[HSE12] (100) Cu2Au3Pd3 surface (Immm, orthorhombic), film thickness 3.9 Å: density of electronic states g(E) within roughly 0.2 eV on either side of the Fermi level = 0.242 states/eV per atom
[AM05] (001) SnRh8 surface (I4/mmm, tetragonal), film thickness 7.7 Å: density of electronic states g(E) within roughly 0.2 eV on either side of the Fermi level = 1.808 states/eV per atom
[GGA-PBEsol] inverse Heusler GaCoMn2 (F-43m, cubic) (remark: doubtful): density of electronic states g(E) within roughly 0.2 eV on either side of the Fermi level = 0.296 states/eV per atom, avg. Fermi velocity v_F = 1.749 10⁵ m/s, degree of spin polarisation around E_F = 78.88 %, maximum site-projected spin moment = 2.585 μB
[DFT-LDA] Ni3Rh2, slab cut parallel to the (0001) plane, thickness ≈ 10 Å, indexed as {111} in the underlying cubic cell, Pt substituted for the outermost Ni: density of electronic states g(E) within roughly 0.2 eV on either side of the Fermi level = 1.516 states/eV per atom
[GGA-PBEsol] (11-20) VTiN surface (P3m1, trigonal), film thickness 8.7 Å: density of electronic states g(E) within roughly 0.2 eV on either side of the Fermi level = 0.677 states/eV per atom, degree of spin polarisation around E_F = 12.60 %, maximum site-projected spin moment = 0.512 μB
[BEEF-vdW] (110) NiCoZr2Sb2 surface (I-42d, tetragonal), film thickness 4.3 Å: density of electronic states g(E) within roughly 0.2 eV on either side of the Fermi level = 1.450 states/eV per atom
[r²SCAN] Al2GaV5, slab cut parallel to the (100) plane, ~9 Å thick ({110} of the parent tetragonal lattice), outermost Al replaced by Mg: density of electronic states g(E) within roughly 0.2 eV on either side of the Fermi level = 0.835 states/eV per atom
[HSE] (010) NbYN2 surface (Pnma, orthorhombic), film thickness 4.9 Å: density of electronic states g(E) within roughly 0.2 eV on either side of the Fermi level = 0.385 states/eV per atom